Calculated properties

DFT (r2SCAN) predicts that Ba3Al2SnSi in Imm2 has a states at the Fermi level per eV per atom of its element (Ba 5d) of 0.52, a states at the Fermi level per eV per atom of its element (Al 3p) of 0.25, a states at the Fermi level per eV per atom of its element (Sn 5s) of 0.006, a states at the Fermi level per eV per atom of its element (Sn 5p) of 0.14 and a states at the Fermi level per eV per atom of its element (Si 3p) of 0.14.
DFT (r2SCAN) predicts that ZrPdZn2 in F-43m has a states at the Fermi level per eV per atom of its element (Zr 4d) of 0.98, a states at the Fermi level per eV per atom of its element (Pd 4d) of 0.14 and a states at the Fermi level per eV per atom of its element (Zn 3d) of 0.013.
DFT (r2SCAN) gives CaIrPtSi2 in I-4m2 a states at the Fermi level per eV per atom of its element (Ca 3d) of 0.26, a states at the Fermi level per eV per atom of its element (Ir 5d) of 0.44, a states at the Fermi level per eV per atom of its element (Pt 5d) of 0.25 and a states at the Fermi level per eV per atom of its element (Si 3p) of 0.23.
DFT (r2SCAN) gives Ti2Au3Al in P2/m a states at the Fermi level per eV per atom of its element (Ti 3d) of 0.90, a states at the Fermi level per eV per atom of its element (Au 5d) of 0.092 and a states at the Fermi level per eV per atom of its element (Al 3p) of 0.26.
DFT (r2SCAN) gives TaVGeC in P6_3mc a states at the Fermi level per eV per atom of its element (Ta 5d) of 0.38, a states at the Fermi level per eV per atom of its element (V 3d) of 0.80, a states at the Fermi level per eV per atom of its element (Ge 4s) of 0.033, a states at the Fermi level per eV per atom of its element (Ge 4p) of 0.19 and a states at the Fermi level per eV per atom of its element (C 2p) of 0.086.
DFT (r2SCAN) gives YPt2GaAl in I-4m2 a states at the Fermi level per eV per atom of its element (Y 4d) of 0.68, a states at the Fermi level per eV per atom of its element (Pt 5d) of 0.28, a states at the Fermi level per eV per atom of its element (Ga 4s) of 0.062, a states at the Fermi level per eV per atom of its element (Ga 4p) of 0.45 and a states at the Fermi level per eV per atom of its element (Al 3p) of 0.40.
DFT (r2SCAN) gives hexagonal Fe7C3 a states at the Fermi level per eV per atom of its element (Fe 3d) of 0.57 and a states at the Fermi level per eV per atom of its element (C 2p) of 0.12.
DFT (r2SCAN) predicts that ScZr4N5 in I4/m has a states at the Fermi level per eV per atom of its element (Sc 3d) of 0.32, a states at the Fermi level per eV per atom of its element (Zr 4d) of 0.50 and a states at the Fermi level per eV per atom of its element (N 2p) of 0.099.
DFT (r2SCAN) gives Cu14InGa in P4/mmm a states at the Fermi level per eV per atom of its element (Cu 3d) of 0.10, a states at the Fermi level per eV per atom of its element (In 5s) of 0.11, a states at the Fermi level per eV per atom of its element (In 5p) of 0.45, a states at the Fermi level per eV per atom of its element (Ga 4s) of 0.11 and a states at the Fermi level per eV per atom of its element (Ga 4p) of 0.46.
DFT (r2SCAN) gives LaYInSn in Amm2 a states at the Fermi level per eV per atom of its element (Sn 5p) of 0.15.
DFT (r2SCAN) predicts that Ba4SnBi in I4_1/amd has a states at the Fermi level per eV per atom of its element (Ba 5d) of 0.39, a states at the Fermi level per eV per atom of its element (Sn 5s) of 0.030, a states at the Fermi level per eV per atom of its element (Sn 5p) of 0.079, a states at the Fermi level per eV per atom of its element (Bi 6s) of 0.025 and a states at the Fermi level per eV per atom of its element (Bi 6p) of 0.035.
DFT (r2SCAN) predicts that V3CrMn in Cmcm has a states at the Fermi level per eV per atom of its element (V 3d) of 0.57, a states at the Fermi level per eV per atom of its element (Cr 3d) of 0.46 and a states at the Fermi level per eV per atom of its element (Mn 3d) of 0.33.